Simulation summary

| formula | space group | case | functional | remark | result |
|---|---|---|---|---|---|
| ordered W0.75Mo0.25O3 | Pmm2 | - | PBEsol | - | longest distance from W to its first shell of neighbours 1.896 Å |
| WMo2 | Fmmm | -1% uniaxial strain along [010] | PBE | - | longest distance from W to its first shell of neighbours 2.757 Å; mean transverse strain 0.320 % |
| WCrB8 | C2/m | -4.5% biaxial strain in the (100) plane | PBE | - | longest distance from W to its first shell of neighbours 2.290 Å; strain normal to the (100) plane 2.182 % |
| Nb2TiWO8 | Cm | at 6 GPa | r²SCAN | doubtful: the cells may differ in a second way, such as a distortion that only some of them made, so their differences needn't come from the stated change | longest distance from W to its first shell of neighbours 2.240 Å; change in volume -5.612 % |
| W3Mo5N8 | Cm | +1% biaxial strain in the (001) plane | PBE | - | longest distance from W to its first shell of neighbours 2.239 Å; strain normal to the (001) plane -0.697 % |
| HfZrW2Mo2 | Imm2 | - | r²SCAN | - | longest distance from W to its first shell of neighbours 2.696 Å |
| WFe | Cmmm | (001) biaxial strain, ε = -1.2% | PBEsol | - | longest distance from W to its first shell of neighbours 3.091 Å; strain normal to the (001) plane 1.097 % |
| W2MoO9 | Cmmm | (100) biaxial strain, ε = -0.8% | PBE | - | longest distance from W to its first shell of neighbours 1.925 Å; strain normal to the (100) plane 0.251 % |